Calculated properties

According to HSE06 on r²SCAN geometries, an O atom (bonded to 2 In and 1 Ga; 2.97 Å from the defect) at an O vacancy holding one H (charge +1; as H on metal; the missing O was bonded to 2 In and 1 Ga; nearest metals Ga at 1.9 Å, In at 2.1 Å, In at 2.5 Å, Ga at 3.3 Å and In at 3.7 Å) in low-density a-InGaZnO4 model with ρ = 4.75 g·cm⁻³ (remark: such values missed their lab check; a learned potential made the glass) has an oxygen-17 quadrupolar coupling C_Q of 5.05 MHz.

At the rev-vdW-DF2 level, the band of the symmetric Si-C stretch of CH3 bonded to Si (mixed with the motion of the slab's own bonds; one mode per cell) at the reacting site before the step O-H* + O-SiMe2(NMe2)* → (O)2SiMe2* + HNMe2 (earlier: SiMe2(NMe2)2 binds at O-H and loses NMe2 as HNMe2) on amorphous SiO2 surface with 4.1 OH groups per nm² (cell area 1.5 nm²) (remark: such values missed their lab check in r2SCAN+rVV10; one small patch, and a learned potential made the glass; less sure, as it couples to atoms that were held) shows a harmonic vibrational frequency of 697 cm-1.